Computed values

Formula & System & Method & Ga restoring force (t = 13.35 fs) [eV/Å] & Ga restoring force (t = 26.7 fs) [eV/Å] & Ga restoring force (t = 44.28 fs) [eV/Å] & Ga restoring force (t = 60.37 fs) [eV/Å] & Ga restoring force (t = 77.48 fs) [eV/Å] & Ga restoring force (t = 99.28 fs) [eV/Å] \\
\hline
pristine In$_{0.5}$Ga$_{0.5}$As(110) & recoil ejection of Ga from the surface, Ga held by 3 Ga-As bonds to the surface, 0.84 Å below the outermost atom, knocked at 25° to the outward normal with a random open azimuth, 7.027 eV recoil, single trajectory, 1.46 nm² slab cell, 0 K & r2SCAN molecular dynamics & 1.87 & 2.50 & 0.63 & 0.85 & 0.98 & 0.93 \\